Simulation summary

## BaPdGeSi2 in I4mm
r²SCAN results
average Bader volume of Ba: 24.1 Å^3
average Bader volume of Pd: 21.7 Å^3
average Bader volume of Ge: 21.6 Å^3
average Bader volume of Si: 17.9 Å^3

## Sr3ScCrO6 in R-3c
r²SCAN+U results
Sc 3d orbital occupancy per atom: 1.3
VBM-referenced center of mass of the occupied Sc 3d partial DOS: -2.92 eV
Cr 3d orbital occupancy per atom: 4.1
VBM-referenced center of mass of the occupied Cr 3d partial DOS: -1.98 eV
O 2p orbital occupancy per atom: 5.2
VBM-referenced center of mass of the occupied O 2p partial DOS: -2.52 eV